Pm-3m NbIr3(111) on P42/mnm ZnF2(101) | r2SCAN+rVV10 with HSE06 band edges (remark: this method failed a lab check: a barrier's change between two metals on one substrate) | electron barrier: 2.32 eV | hole barrier: 3.84 eV
Fm-3m NdTe(100) on F-43m ZnS(110) | r2SCAN+rVV10 | shortest distance across: 2.70 Å | interface dipole: -1.41 eV
RuGa on ZnTe(110) | r2SCAN with HSE06 band edges (remark: this method failed its lab check) | electron barrier: 1.14 eV | hole barrier: 0.82 eV
β-(Al$_{x}$Ga$_{1-x}$)$_{2}$O$_{3}$ (x = 0.125)/β-(Al$_{x}$In$_{1-x}$)$_{2}$O$_{3}$ (x = 0.75) heterojunction, strained to β-Al$_{0.25}$Ga$_{1.75}$O$_{3}$ (−201) | a dielectric-dependent hybrid with spin–orbit coupling | electron barrier from the first layer into the second: 0.792 eV | calculated first layer's gap: 5.306 eV | calculated second layer's gap: 6.109 eV
CeO$_{2}$ (111) on a Gd$_{3}$BiO$_{3}$ (20-1) substrate | r2SCAN+rVV10 | work of separation: 1.77 J/m² | shortest distance across: 2.19 Å | interface dipole: -0.27 eV
TaTe$_{2}$ (20-1) on an Os (0001) substrate | r2SCAN+rVV10 | work of separation: 1.63 J/m² | shortest distance across: 2.64 Å | contact potential: -0.51 eV
Ca (111) coating on 4H-structured SiC (11−20) | r2SCAN+rVV10 | spacing: 1.90 Å
Al (100) on an AgIn$_{5}$Se$_{8}$ (001) substrate | r2SCAN+rVV10 | shortest distance across: 2.59 Å | interface dipole: -0.44 eV
P63mc AlN(11-20) on Fm-3m Pt(111) | r2SCAN+rVV10 (remark: this method missed its lab check) | electronic permittivity of the film along the normal: 4.20
Ag (001) coating on WB (110) | r2SCAN+rVV10 | work of separation: 2.17 J/m² | work of adhesion (at most twice the metal's surface energy): 2.17 J/m² | contact angle: 47 degrees | spacing: 2.03 Å
crystalline ZrC gate on a-ZrO$_{2}$, with 2 interfacial O atoms per nm² | r2SCAN with HSE06 band edges (remark: a learned potential made the glass; doubtful) | hole barrier: 4.309 eV
ScGa/AlGaAs$_{2}$ (001) contact | r2SCAN with HSE06 band edges (remark: this method failed its lab check) | electron barrier: 0.78 eV | hole barrier: 0.96 eV
TbHg (110) on a BaCu$_{2}$Se$_{2}$ (001) substrate | r2SCAN+rVV10 (remark: this method failed a lab check: work of separation) | work of separation: 2.06 J/m²
tetragonal PbTiO$_{3}$ (100) on a GaP (110) substrate | r2SCAN+rVV10 | work of separation: 0.72 J/m² | shortest distance across: 1.95 Å | interface dipole: -0.30 eV
Pt (111) on an InP (111)B substrate | r2SCAN+rVV10 (remark: this method failed a lab check: work of separation) | work of separation: 2.87 J/m²
Al substituting for Si at the TiSi(111)/Si(001) interface, 0.56×10¹⁴ per cm² | r2SCAN (remark: an idealized interface; this method failed its lab check) | shift of the electron barrier (doped less clean): 0.02 eV